Simulation summary

At the r2SCAN+rVV10 level, SrSb2O2S2 (space group P-1) shows a crystal density of 4.91 g cm⁻³, an E_hull (compound itself excluded from the hull) of 26 meV/atom and a cohesion energy of 4.26 eV atom⁻¹.

According to r²SCAN, NaCaYF6 (space group P3) has a crystal density of 4.05 g cm⁻³, an E_hull (compound itself excluded from the hull) of -6 meV/atom and a cohesion energy of 5.49 eV atom⁻¹.

At the r²SCAN level, Li2O2 (space group Pmmn) shows a crystal density of 2.36 g cm⁻³, an E_hull (compound itself excluded from the hull) of 17 meV/atom and a cohesion energy of 3.72 eV atom⁻¹. In experiments on Li2O2 (hexagonal, P63/mmc), the density is 2.31 g/cm³ (298 K).

At the r²SCAN level, Ca2Ti3O8 (space group R-3m) shows a crystal density of 3.64 g cm⁻³ and a cohesion energy of 6.52 eV atom⁻¹.

At the r2SCAN+D4 level, La2SiCl2 (space group R-3m) shows a crystal density of 4.03 g cm⁻³ and an E_hull (compound itself excluded from the hull) of 23 meV/atom.

According to r2SCAN+rVV10, PdSnS (space group Pmn21) has a crystal density of 7.16 g cm⁻³, a cohesion energy of 4.21 eV atom⁻¹ and a density of states at the Fermi level of 0.102 per eV per atom.

According to r²SCAN, Hf4Ta3H (space group I-4m2) has a crystal density of 14.24 g cm⁻³, a cohesion energy of 6.46 eV atom⁻¹ and a density of states at the Fermi level of 1.248 per eV per atom.

At the r²SCAN level, Li2Ga (space group Cmcm) shows a crystal density of 3.03 g cm⁻³, an E_hull (compound itself excluded from the hull) of -10 meV/atom, a cohesion energy of 2.32 eV atom⁻¹ and a density of states at the Fermi level of 0.21 per eV per atom.

According to r²SCAN, ThGeO4 (space group I41/a) has a crystal density of 7.99 g cm⁻³, an E_hull (compound itself excluded from the hull) of -8 meV/atom and a cohesion energy of 6.55 eV atom⁻¹. When it is measured, the density is 8.05 g/cm³ (scheelite (α), X-ray density).

According to r²SCAN, ScTiC2 (space group R-3m) has a crystal density of 4.28 g cm⁻³, an E_hull (compound itself excluded from the hull) of 157 meV/atom, a cohesion energy of 6.62 eV atom⁻¹ and a density of states at the Fermi level of 0.44 per eV per atom.

According to r²SCAN, Y3Ru3GeAs2 (space group P-62m) has a crystal density of 8.02 g cm⁻³, a cohesion energy of 5.55 eV atom⁻¹ and a density of states at the Fermi level of 0.254 per eV per atom.

At the r²SCAN level, Na5Ir2HF12 (space group P1) shows a crystal density of 4.74 g cm⁻³, an E_hull (compound itself excluded from the hull) of 63 meV/atom and a cohesion energy of 3.92 eV atom⁻¹.